Simulation summary

Crystal, Symmetry, Case, Method, Theoretical VBM–CBM gap [eV], measured
PbSrZrSnO6, P4/mmm, at 2.5 GPa, HSE06@PBE, 3.83, -
HfVPtSe6, P3m1, -, PBE+D3(BJ), 0.00, -
CsCl-type rubidium chloride, -, (110) plane strained biaxially by +2.4%, PBEsol, 4.77, unstrained RbCl (Fm-3m): band gap 8.3 eV
C54 titanium disilicide, -, under an applied pressure of 1.5 GPa, PBEsol, 0.00, "TiSi2 (face-centred orthorhombic, Fddd) at ambient pressure: band gap 0 eV (a metal, no gap)"
SiP2O7, P63/m, +1% biaxial strain in the (0001) plane, HSE06@PBE, 8.04, -
Al8P5As2Sb, R3m, -, PBEsol, 0.00, -
aluminum orthotantalate, "I4_1md, no. 109", (001) plane strained biaxially by +3%, GLLB-SC, 5.30, -
In2PAs, Pm, -, PBEsol, 0.00, -
MgCd2Zn2Te5, Imm2, -2% biaxial strain in the (001) plane, PBEsol, 1.06, -
4H-Ge, P63/mmc, +3.6% shear strain between [1-100] and [11-20], GFN1-xTB (tight binding), 0.00, -
As1 Ba3 N1, "Pm-3m, no. 221", -, PBE0, 0.86, -
CuPt-ordered GaAlAs2, -, -, PBEsol, 0.81, -
Sn2BiTaO6, Pmm2, -, r2SCAN+rVV10, 1.84, -
Ba2 Nb1 S6 Sc1, "Fm-3m, no. 225", -, r²SCAN, 0.34, -
Bi1 Cl4 Li1, -, sheet, RPBE+D3, 2.99, -
Mo2 Se8 Ta1 W1, "Cm, no. 8", "uniaxially strained by +2.25% along [010], zero transverse strain", PBE+D3(BJ), 0.00, -
TaNbAs2, Imm2, -1% biaxial strain in the (001) plane, LDA (VWN), 0.00, -
H2 Mn1 O2, -, sheet, HSE06, 1.80, -
wurtzite zinc(II) sulfide, "P6_3mc, no. 186", -, GW (G0W0@PBE), 3.44, "band gap 3.91 eV (2H, 2 K, gap at Gamma)"
strontium hafnium oxide, "R3m, no. 160", -, WC, 3.65, "SrHfO3 (cubic perovskite, Pm-3m): band gap 6.1 eV"
ScAl5N6, R3, -, GW (G0W0@PBE), 5.21, -
calcium dichloride, -, sheet, HSE06, 7.37, -
Ga1 In1 Te2, "P-6m2, no. 187", -, PBE0, 1.37, -
Al1 B1 Ga4 N6, "P3m1, no. 156", -, LDA, 2.51, -